Within HSE06, MgPbRb₂Br₆ (space group P4/mmm) (at 1.5 GPa) is found to have a calculated band gap of 2.5 eV.